{"compound": "Eu2Ca4Sn5Pb3", "space_group": "C2, monoclinic", "method": "DFT-PBEsol", "mean Sn–neighbor distance (3 nearest neighbors) [Å]": 2.986, "mean Pb–neighbor distance (3 nearest neighbors) [Å]": 2.992}
{"compound": "Ba4SnSi3Ge4", "space_group": "P1, triclinic", "method": "DFT-r2SCAN", "mean Sn–neighbor distance (3 nearest neighbors) [Å]": 2.713}
{"compound": "Ba4Sn3SiGe4", "space_group": "P1", "method": "DFT-r2SCAN", "mean Sn–neighbor distance (3 nearest neighbors) [Å]": 2.818}